Compound & Space group & Case & Functional & Remark & Heat of formation [eV/atom] & experiment \\
\hline
Sc$_2$AlSi$_2$ & P4/mbm, tetragonal & - & SevenNet-l3i5 (machine-learned potential) & - & -0.7 & - \\
ZrTiTe4 & C2/m & sheet, 1 layer & rev-vdW-DF2 & - & -0.7 & - \\
AuInSn & P4$_2$/mmc, tetragonal & - & r²SCAN & - & -0.2 & - \\
MgZn2S3 & Imm2 & - & OFR2 & doubtful: it includes the strain energy of another functional's geometry & -1.1 & - \\
PuRh$_3$ & Pm-3m, cubic & - & SCAN+rVV10 & doubtful: it includes the strain energy of another functional's geometry & -0.2 & formation enthalpy -198 kJ/mol (298 K, Knudsen effusion mass spectrometry) \\
Mg$_2$CdSc$_6$In$_3$ & C2/m, monoclinic & - & WC & doubtful: it includes the strain energy of another functional's geometry & -0.4 & - \\
ZrTiMo2C4 & C2/m & - & PET-OMat-S (machine-learned potential) & - & -0.5 & - \\
Ba$_4$Sr$_2$Ca$_3$ & C2/m, monoclinic & - & optB88-vdW & doubtful: it includes the strain energy of another functional's geometry & 0.0 & - \\
NbW2Mo & Immm & - & HSE06 & doubtful: it includes the strain energy of another functional's geometry & -0.1 & - \\
CsRbCuAuCl$_6$ & I-4m2, tetragonal & - & PBEsol & - & -1.2 & - \\
Ge$_9$C & R3m, rhombohedral & - & HSE06 & doubtful: it includes the strain energy of another functional's geometry & 0.3 & - \\
Ba$_4$AgZn & P4/mmm, tetragonal & - & r²SCAN & - & -0.2 & - \\
MgSiO3 post-perovskite & Cmcm & - & r²SCAN & - & -2.9 & MgSiO3 (enstatite, Pbca): formation enthalpy -1548.9 kJ/mol (298 K) \\
BaPb2SrO4 & Cmmm & - & LDA & - & -2.2 & - \\
AgInTeSe & P2$_1$, monoclinic & - & MS0 & doubtful: it includes the strain energy of another functional's geometry & -0.3 & - \\
Y$_4$Ir$_3$Au & P4/mmm, tetragonal & - & PET-MAD-S 1.6 (machine-learned potential) & - & -0.9 & - \\